Simulation summary

hexagonal vanadium digermanide in No. 180
functional: DFT-r2SCAN
lattice constant a: 4.777 Å
lattice constant c: 6.563 Å
density: 7.536 g/cm³
mean distance to the nearest neighbour: 2.584 Å
shortest distance from Ge to its first shell of neighbours: 2.582 Å
longest distance from Ge to its first shell of neighbours: 2.765 Å
lab value: a = 4.806, c = 6.634 Å (C40 (CrSi2 type), metastable, synthesized at high pressure, X-ray powder diffraction)

tetragonal CoMnCaBaO5 in No. 139, uniaxially strained by +1% along [001]
functional: DFT-HSE06
net magnetic moment: 0.78 μB per atom

tetragonal Al2AgS4 in No. 111, +1.5% equibiaxial strain in (001), other strain components zero
functional: DFT-HSE06
computed band gap: 0.00 eV

cubic MoSrSe3 in No. 221
functional: PET-MAD-S 1.6 (machine-learned potential)
longitudinal speed of sound in a polycrystal: 4.083 km/s
transverse speed of sound in a polycrystal: 1.890 km/s
elastic Debye temperature: 217.4 K

trigonal PtNbHfS6 in No. 156
functional: HSE12s
computed band gap: 0.00 eV

triclinic C6H10INO2 in No. 2, external pressure of 8 GPa
functional: rVV10
computed band gap: 3.52 eV

trigonal zinc sulfide in No. 156
functional: DFT-HSE06
lattice constant a: 3.836 Å
lattice constant c: 75.18 Å
density: 4.052 g/cm³
mean distance to the nearest neighbour: 2.349 Å
shortest distance from Zn to another atom: 2.349 Å
lab value: ZnS (phase not stated): density = 4.08 g/cm³ (CVD material)

orthorhombic Pt6PdFe5 in No. 71
functional: DFT-r2SCAN
volume: 14.2 Å³ per atom